Calculated properties

According to HSE06, of the electrons alone, at long wavelengths, AlN₂Y in P3₁21 has a refractive index anisotropy (Δn) of 0.033 and a n of 2.310.
At the r²SCAN, of the electrons alone, at long wavelengths level, Be₂K₂O₉Si₃ in P2₁/c shows a refractive index anisotropy (Δn) of 0.004 and a n of 1.552.
According to r²SCAN, of the electrons alone, at long wavelengths, AlCu₂GaO₄ in P3̄m1 has a refractive index anisotropy (Δn) of 0.331 and a n of 2.314.
At the r²SCAN, of the electrons alone, at long wavelengths level, S₅SeZr₃ in Pnma shows a refractive index anisotropy (Δn) of 0.779 and a n of 2.971.